Computed values

r2SCAN+U run on triclinic MgV₄O₁₀·4H₂O (P1̄) finished: stiffness coefficient c45 = -1.9 GPa, stiffness coefficient c46 = -0.6 GPa, stiffness coefficient c56 = 7.3 GPa
r2SCAN meta-GGA run on monoclinic Nb₄W₄Mo₃ (C2/m) finished: stiffness coefficient c44 = 118 GPa, stiffness coefficient c55 = 121 GPa, stiffness coefficient c66 = 103 GPa, stiffness coefficient c15 = 21.4 GPa, stiffness coefficient c25 = -26.4 GPa, stiffness coefficient c35 = 3.1 GPa
r2SCAN meta-GGA run on Cr4GeS8 (F-43m) finished: stiffness coefficient c11 = 106 GPa, stiffness coefficient c12 = 42.1 GPa, stiffness coefficient c44 = 46.4 GPa
r2SCAN+rVV10 run on rhombohedral ordered HgTe₀.₈Se₀.₂ (R3m) finished: stiffness coefficient c11 = 66.7 GPa, stiffness coefficient c12 = 35.7 GPa, stiffness coefficient c13 = 31.6 GPa, stiffness coefficient c33 = 70.4 GPa, stiffness coefficient c44 = 11.0 GPa, stiffness coefficient c14 = -6.1 GPa
r2SCAN+U run on triclinic ZnFe(CO₃)₂ (P1̄) finished: stiffness coefficient c11 = 266 GPa, stiffness coefficient c12 = 109 GPa, stiffness coefficient c13 = 82.8 GPa, stiffness coefficient c22 = 246 GPa, stiffness coefficient c23 = 83.2 GPa, stiffness coefficient c33 = 154 GPa
r2SCAN meta-GGA run on monoclinic Pd₃Au₂Sb₂ (C2/m) finished: stiffness coefficient c46 = 4.3 GPa
r2SCAN meta-GGA run on monoclinic Ta₂W (C2/m) finished: stiffness coefficient c46 = -7.0 GPa
r2SCAN meta-GGA run on monoclinic La₁₂Cu₆O₂₅ (C2) finished: stiffness coefficient c44 = 72.9 GPa, stiffness coefficient c55 = 61.8 GPa, stiffness coefficient c66 = 72.8 GPa, stiffness coefficient c15 = 25.7 GPa, stiffness coefficient c25 = 0.2 GPa, stiffness coefficient c35 = -22.9 GPa
r2SCAN meta-GGA run on monoclinic Zn₂InAsO₆ (C2/c) finished: stiffness coefficient c44 = 91.6 GPa, stiffness coefficient c55 = 54.3 GPa, stiffness coefficient c66 = 25.0 GPa, stiffness coefficient c15 = -2.0 GPa, stiffness coefficient c25 = 15.6 GPa, stiffness coefficient c35 = -26.6 GPa
r2SCAN meta-GGA run on trigonal Sc₂Ni₃PtGa₂ (P3m1) finished: stiffness coefficient c11 = 213 GPa, stiffness coefficient c12 = 125 GPa, stiffness coefficient c13 = 98.6 GPa, stiffness coefficient c33 = 196 GPa, stiffness coefficient c44 = 48.0 GPa, stiffness coefficient c14 = 7.0 GPa
r2SCAN meta-GGA run on LiAsSe2 (Cc) finished: stiffness coefficient c11 = 46.9 GPa, stiffness coefficient c12 = 8.0 GPa, stiffness coefficient c13 = 13.7 GPa, stiffness coefficient c22 = 49.9 GPa, stiffness coefficient c23 = 8.7 GPa, stiffness coefficient c33 = 47.0 GPa
r2SCAN meta-GGA run on triclinic Zn₃In₂O₆ (P1) finished: stiffness coefficient c11 = 230 GPa, stiffness coefficient c12 = 144 GPa, stiffness coefficient c13 = 107 GPa, stiffness coefficient c22 = 234 GPa, stiffness coefficient c23 = 107 GPa, stiffness coefficient c33 = 176 GPa